Computed values

scalar-relativistic r2SCAN gives an isolated pair of neutral F and Fe atoms (lowest electronic state found, positive if the Fe end is positive) a dipole moment at a separation of 0.125 Å of -1.01 D, a dipole moment at a separation of 0.15 Å of -1.33 D, a dipole moment at a separation of 0.2 Å of -0.65 D, a dipole moment at a separation of 0.25 Å of 2.51 D, a dipole moment at a separation of 0.3 Å of 2.03 D and a dipole moment at a separation of 0.35 Å of 1.23 D.
DFT (PBEsol) predicts that the band of the antisymmetric Si-O stretch of O bonded to two Si (the higher in wavenumber of 2 such; one mode per cell) at the reacting site after the step O-H* + O-SiMe2(NMe2)* → (O)2SiMe2* + HNMe2 (earlier: SiMe2(NMe2)2 binds at O-H and loses NMe2 as HNMe2) on amorphous SiO2 with a surface OH density of 4.1 nm⁻² (cell area 1.5 nm²) (remark: such values missed their lab check in r2SCAN+rVV10; one small patch, and a learned potential made the glass; the product may have lower forms) has a harmonic vibrational frequency of 1020 cm-1.